First-principles data

Within GGA-PBE, ordered Mg<sub>0.5</sub>Zn<sub>0.5</sub> (space group Pmma, orthorhombic) (remark: doubtful: it includes the strain energy of another functional's geometry) is found to have a ΔE<sub>mix</sub> vs. P63/mmc Zn and P63/mmc Mg of -79.39 meV/atom.